Simulation summary

Crystal & Space group & System & Theory & Remark & Result \\
\hline
a-InGaZnO$_4$ obtained at a quenching rate of 270 K ps⁻¹ & - & O atom (neighbours Zn at 1.92 Å (which has 4 O), Zn at 1.95 Å (4 O), In at 2.16 Å (5 O), In at 2.60 Å (5 O)), defect-free melt-quenched model 4, after rearrangement to a lower-energy configuration, 1 eV broadening, energies calibrated against the measured peak of ZnO & r²SCAN with half a core hole & such values missed their lab check; a learned potential made the glass & oxygen K-edge XAS onset (0.25 Mb cross-section threshold) 531.28 eV; centroid energy of the O K-edge absorption spectrum between 528 and 548 eV 538.64 eV; location of the 1st of 3 maxima in the O K-edge absorption cross-section 533.5 eV; O K-edge absorption peak energy (2nd of 3 peaks) 537.2 eV; photon energy at the 3rd of 3 O K-edge absorption maxima 545.1 eV \\
breaking of the Ge-H bond by aqueous OH⁻ in germanium modeled as the cluster GeH$_2$(GeH$_3$)-H & - & 3 additional explicit water molecules, 1 M etchant, direct pathway without an adduct, not the lowest path found & LC-ωPBE-D3(BJ)/SMD//B3LYP-D4 & this method missed its lab check; ωB97M-V's barriers for Ge and SiGe are far above those from measured etch rates & activation free energy at 25 °C (largest rise from the reactants or any earlier minimum) 142.2 kJ/mol \\
SiH$_2$SiH$_2$ adsorbed on the Co/Si termination of CoSi(100) & - & - & rev-vdW-DF2 & - & net charge of the adsorbed species by Bader analysis 0.19 e; ΔWF on adsorption, 1.17 nm² per adsorbate -0.12 eV; maximum harmonic vibrational wavenumber of the adsorbate 2093 1/cm \\
amorphous In-Ga-Zn-O (In:Ga:Zn = 1:3:6) & - & Zn atom (bonded to 4 O; 3.97 Å from the defect) at an O vacancy holding one H (charge +1; as H on metal; the missing O was bonded to 1 Ga and 3 Zn; nearest metals Ga at 1.7 Å, Zn at 2.1 Å, Zn at 2.4 Å, Zn at 2.8 Å and Zn at 3.3 Å) & DFT (r2SCAN) & such values missed their lab check; a learned potential made the glass; the sign means little, as η is near 1 & ⁶⁷Zn NQCC (C_Q) 31.3 MHz; EFG asymmetry parameter η 0.93 \\
monoclinic HfO2 & P21/c & C on O's site next to interstitial H, on the O site with 3 Hf neighbours at a mean 2.08 Å, net spin 1 μB at charge +2 and 0 μB at charge +1 & DFT (r2SCAN) & it has rearranged away from the named sites; one charge is never the lowest (negative U) & offset ΔQ of the potential energy curve minima for charge states +2 and +1 2.35 amu^½ Å; maximum atomic displacement between charge states +2 and +1 0.22 Å \\
gaseous GeI4 & - & name: germanium tetraiodide & ωB97M-V//ωB97X-D3(BJ) & not checked against measurements; probably a little low, as the bonds to iodine come out too short & electron affinity (vertical) 1.78 eV; vertical detachment energy of the anion 2.99 eV \\
hydroxyl-terminated α-Al$_2$O$_3$(0001) (15.3 μ-OH/nm²) & - & band of the O-H stretch of hydrogen-bonded OH bonded to two Al (the lower in wavenumber of 2 such; one mode per cell) at the reacting site after the step O-H* + SiMe3(NMe2) → O-SiMe3* + HNMe2, simulation cell of 1.4 nm² & DFT (PBEsol) & the product may have lower forms & mean length of the bonds involved in the stretch 0.980 Å \\
bare ($\bar{1}$11) surface of monoclinic ZrO$_2$ & - & F atom (bonded to Zr of the surface) of reacted hexafluorobutadiene (split into C4F4 (on O and Zr) and 2 × F (on Zr)), surface coverage 0.75 nm⁻² & r²SCAN+rVV10 & other products may be lower & bond length between adsorbate F and surface Zr 1.94 Å; z − z(top heavy atom of the adsorbate-free surface) 1.1 Å \\